First-principles data

normal Si-Si bond near the interface between SiO₂ and Si₀.₅Ge₀.₅(001) strained to the Si lattice constant, 1.6 Å into the Si0.5Ge0.5 from interface 1, at a site bonded to 1 Ge + 1 O + 2 Si by TASK (remark: one site in one model; shallow levels aren't counted) → stable charge state for EF from EV to EC in Si₀.₅Ge₀.₅ 0.00 e